Computed values

Within r²SCAN, tetragonal indium aluminum antimonide In$_4$AlSb$_5$ (space group I$\bar{4}$) is found to have a calculated density of 5.359 g/cm^3, a mean nearest-neighbour (NN) spacing of 2.756 angstrom, a lattice constant a of 10.24 angstrom, a lattice parameter c of 6.477 angstrom and an average Al-site bond length (4 nearest neighbors) of 2.683 angstrom. orthorhombic calcium bismuth sulfide CaBi$_2$S$_4$ (space group Cmcm) was studied in HSE, where its calculated density equals 5.537 g/cm^3, its mean nearest-neighbour (NN) spacing equals 2.763 angstrom, its lattice constant a equals 3.950 angstrom, its unit-cell parameter b equals 13.15 angstrom, its lattice parameter c equals 13.53 angstrom and its average Ca-site bond length (6 nearest neighbors) equals 2.936 angstrom. Within r²SCAN, rhombohedral barium ruthenium lead oxide BaRuPb$_2$O$_6$ (space group R$\bar{3}$) is found to have a calculated density of 7.806 g/cm^3, a mean nearest-neighbour (NN) spacing of 2.106 angstrom, a lattice constant a of 6.338 angstrom, a lattice parameter c of 13.74 angstrom and an average Ba-site bond length (6 nearest neighbors) of 2.635 angstrom. Within HSE06+D3, trigonal Mg$_2$In$_2$S$_3$Te$_2$ (space group P$\bar{3}$m1) is found to have a calculated density of 4.447 g/cm^3, a mean nearest-neighbour (NN) spacing of 2.558 angstrom, a lattice constant a of 4.047 angstrom, a lattice parameter c of 16.57 angstrom and an average In-site bond length (first coordination sphere) of 2.373 angstrom.